DFT results

## solid Al(C13H30N3S)(Me)2 (C13H30N3S has SMILES CC(C)(C)N=S(C)(=NC(C)(C)C)[N-]C(C)(C)C), type: molecular crystal, space group: P21/c, Z (primitive): 8, model: ordered (actual crystal disordered)
rev-vdW-DF2 results
average Al–N bond length: 1.930 angstrom
average Al–C bond length: 1.980 angstrom
closest intermolecular N···H contact: 2.39 angstrom
closest intermolecular H···H contact: 2.01 angstrom
closest intermolecular C···H contact: 2.75 angstrom